DFT results

PBEsol on rescaled r2SCAN geometries gives the B-N interstitial pair in copper (Fm-3m, No. 225) (108-site supercell, 1.37 Å apart, sharing 3 host neighbours, B beside 6 Cu, N beside 4 Cu) (remark: not checked against measurements; the lone B has another site of nearly the same energy) a binding energy (positive if they attract) of 0.271 eV.